IrPd5Al6 [Immm] by DFT-r2SCAN => elastic constant (C11) 287 GPa, elastic constant (C12) 163 GPa, elastic constant (C13) 92.3 GPa, elastic constant (C22) 214 GPa, elastic constant (C23) 164 GPa, elastic constant (C33) 286 GPa
Pr2Co2SiC [Immm] by DFT-r2SCAN => elastic constant (C44) 19.2 GPa, elastic constant (C55) 21.6 GPa, elastic constant (C66) 54.3 GPa
RhIr2 [I4/mmm] by DFT-r2SCAN => elastic constant (C11) 659 GPa, elastic constant (C12) 153 GPa, elastic constant (C13) 229 GPa, elastic constant (C33) 565 GPa, elastic constant (C44) 245 GPa, elastic constant (C66) 172 GPa
C14H22Cu3O16S2 [P-1] by r²SCAN+rVV10 => elastic constant (C44) 6.9 GPa, elastic constant (C55) 9.9 GPa, elastic constant (C66) 9.5 GPa, elastic constant (C14) 1.1 GPa, elastic constant (C15) 3.4 GPa, elastic constant (C16) 1.5 GPa
Zn4MnSe5 [Cm] by DFT-r2SCAN => elastic constant (C46) 7.5 GPa
V6O13 (hexavanadium tridecaoxide) [C2/m] by r²SCAN+U => elastic constant (C44) 62.1 GPa, elastic constant (C55) 66.1 GPa, elastic constant (C66) 54.1 GPa, elastic constant (C15) 0.9 GPa, elastic constant (C25) -0.9 GPa, elastic constant (C35) 9.3 GPa
SrMg2GaGe [I4mm] by DFT-r2SCAN => elastic constant (C11) 93.4 GPa, elastic constant (C12) 26.4 GPa, elastic constant (C13) 24.3 GPa, elastic constant (C33) 103 GPa, elastic constant (C44) 47.5 GPa, elastic constant (C66) 36.0 GPa
C12H24MnN10O10 [P-1] by r²SCAN+rVV10 => elastic constant (C44) 13.9 GPa, elastic constant (C55) 8.2 GPa, elastic constant (C66) 16.9 GPa, elastic constant (C14) -1.2 GPa, elastic constant (C15) 1.1 GPa, elastic constant (C16) -4.3 GPa
MnAl2 [Cmcm] by DFT-r2SCAN => elastic constant (C11) 167 GPa, elastic constant (C12) 48.9 GPa, elastic constant (C13) 68.8 GPa, elastic constant (C22) 220 GPa, elastic constant (C23) 53.4 GPa, elastic constant (C33) 186 GPa
MnFe2Ga3 [Cmmm] by DFT-r2SCAN => elastic constant (C11) 177 GPa, elastic constant (C12) 120 GPa, elastic constant (C13) 92.8 GPa, elastic constant (C22) 189 GPa, elastic constant (C23) 80.9 GPa, elastic constant (C33) 194 GPa
Fe2Ni5Pd2 [C2/m] by DFT-r2SCAN => elastic constant (C46) 2.1 GPa
TiCuGe [Pnma] by DFT-r2SCAN => elastic constant (C44) 89.0 GPa, elastic constant (C55) 53.4 GPa, elastic constant (C66) 82.3 GPa